First-principles data

When Te$_{\mathrm{P}}$ (site 2 of 5) in a sheet of AsP$_5$ (1 in 25) is calculated with DFT-r2SCAN, the lattice parameter a is 3.410 angstrom, the cell length b is 14.18 angstrom, the thickness d from the bottommost to the topmost atom is 3.158 angstrom, the avg. dopant–NN distance (3 neighbors) is 2.594 angstrom and the relative change in area per atom is 0.874 %. We ran r2SCAN+D3(BJ)-ATM on V$_{\mathrm{O}}^{×}$ in AlLa$_2$SrO (space group P4/mmm, #123) (30-atom cell, from the pure elements) and found that its ΔE$_f$ is 7.47 eV.